* Ag₂Cu₇(001) surface in I4/mmm, 15.2 Å thick film: DFT-LDA work function 4.9 eV
* Ga2Al6As5Sb3 in Cm, neutral Sb vacancy (site 2 of 3), 48-atom cell: HSE06 hybrid DFT (remark: doubtful: the moment doesn't fit the electron count, so bands are partly filled on this k-mesh) calculated gap between filled and empty levels 0.000 eV, net spin moment of the cell 0.500 μB, largest spin moment on one atom 0.108 μB
* LaFeAl11 in P-1, neutral Al vacancy (next to 8 Al and 1 Fe), 26-atom cell: WC density of states within about 0.4 eV of the Fermi level 0.467 states/eV per atom
* ordered Ba₀.₅Ca₀.₅ZnGa in P3̄m1, Al-for-Ga substitution, 1/8 substitution: r2SCAN+rVV10+SOC substitution energy 0.5 eV
* ordered Rb₀.₅K₀.₅CaSb in P4mm: AK13 (remark: doubtful) hole mass (harmonic mean over directions) 4.679 m_e
* LiH₂N in C2/c: HISS calculated smallest direct gap 4.861 eV, hole mass (harmonic mean over directions) 1.283 m_e
* TaPd2Zn in P4/mmm, (110) surface, 4.0 Å film: HSE06 hybrid DFT density of states within about 0.2 eV of the Fermi level 0.520 states/eV per atom
* Hf₂C in Fd3̄m: r2SCAN meta-GGA lattice constant a 9.244 Å, density 12.41 g/cm³, mean distance to the nearest neighbour 2.261 Å, shortest distance between two atoms 2.261 Å
* KZn₄P₃(112̄0) surface in R3̄m, 10.0 Å thick film: DFT-LDA ionization energy 4.3 eV
* Ti₅VC₃N₃ in Pm, neutral C-site vacancy (next to 5 Ti and 1 V), pure-element reservoirs, 24-atom supercell: HSE06 hybrid DFT (remark: doubtful: it includes the strain energy of another functional's geometry) defect formation energy 1.0 eV
* Au₇Ag₆(101̄1) surface in R3̄m, 9.3 Å thick film: r2SCAN meta-GGA mean distance to the nearest neighbour 2.773 Å, distance between the film's outermost nuclei 8.435 Å, shortest distance between two atoms 2.694 Å
* Ti2CrCo in P4/mmm, neutral Ti-on-Co antisite, 32-atom cell, from the pure elements: r2SCAN meta-GGA defect formation energy 1.3 eV